[HSE06] barium tantalum molybdenum oxide Ba2TaMoO6 (space group Fm-3m, No. 225), (100) surface plane, top layer Ba2O2, then TaMoO4, from the bulk band edges: VBM depth below vacuum = 1.9 eV
[r²SCAN] nickel gallium chromium selenide NiGaCr4Se8 (space group F-43m, No. 216), (111) surface plane, top layer Cr, then Ni, from the bulk band edges: VBM depth below vacuum = 4.0 eV
[HSE06] C20H28N8Na2NiO6 (space group P-1, No. 2), (101) surface plane, top layer 2 H, then C2NH2 (out of C4ONH5), NH2, C, H, C, NH2, C2OH3 (out of C4ONH5), C2N, C2OH and O, from the bulk band edges: VBM depth below vacuum = 5.7 eV
[HSE06] half-Heusler TiIrSb (space group F-43m, No. 216), (100) surface plane, top layer Ir, then TiSb, from the bulk band edges: VBM depth below vacuum = 5.1 eV
[HSE06] SrZnSbF (space group P4/nmm), (102) surface, ending in ZnF over Sb, from the bulk band edges: VBM depth below vacuum = 3.7 eV
[r²SCAN] intermetallic Ti2Pd2InBi (space group I-42d, No. 122), (211) surface plane, top layer TiIn, then Pd and TiIn, from the bulk band edges: VBM depth below vacuum = 4.4 eV
[r2SCAN+rVV10] Tl5Se2I (space group I4/mcm), (112) surface, ending in half a plane of Tl over Tl, from the bulk band edges: VBM depth below vacuum = 4.0 eV
[r2SCAN+rVV10] Ag2RuO2F4 (space group C2/m, No. 12), (20-1) surface plane, top layer 2 F, then Ag, from the bulk band edges: VBM depth below vacuum = 7.5 eV
[r²SCAN] iridium phosphide IrP2 (space group P2_1/c, No. 14), (100) surface plane, top layer P, then Ir, from the bulk band edges: VBM depth below vacuum = 5.4 eV
[HSE06] thallium mercury sulfide Tl2Hg3S4 (space group C2/c, No. 15), (20-1) surface plane, top layer S, then Hg and Tl, from the bulk band edges: VBM depth below vacuum = 6.0 eV
[r2SCAN+rVV10] magnesium mercury cadmium selenide MgHg2Cd2Se5 (space group I-4m2, No. 119), (1110) surface plane, top layer MgHg2Cd2Se5, then MgHg2Cd2Se5, from the bulk band edges: VBM depth below vacuum = 5.7 eV
[HSE06] tetragonal AgInSe2, (101) surface plane, top layer Ag, then Se and Ag, from the bulk band edges: VBM depth below vacuum = 5.8 eV